First-principles data

Formula; System; Theory; DOS near EF (about ±0.2 eV) [states/eV per atom]
fcc Pt; (110) facet, thickness t = 7.0 Å; GGA-PBEsol; 1.929